With DFT (PBEsol), we obtain for rock-salt potassium fluoride (+2% biaxial strain in (001), no Poisson relaxation) an avg. NN distance r_NN of 2.655 Å, a min. K–1NN distance of 2.655 Å and a longest K bond length in the first coordination shell of 2.708 Å.
Calculations on NaCl-type strontium selenide with PET-OMat-S (machine-learned potential) (remark: without LO-TO splitting) yield a top zone-centre optical mode of 126 cm⁻¹. Experimentally, it has a zone-centre TO phonon of 141 cm⁻¹.
Calculations on KLiTe (P4/nmm, No. 129) with vdW-DF-C09 (remark: doubtful) yield a directional harmonic mean hole mass ⟨1/m_h*⟩⁻¹ of 0.622 m_e.
Calculations on cristobalite-type boron arsenate with HSE06+D3(BJ) yield a theoretical band gap of 6.4 eV.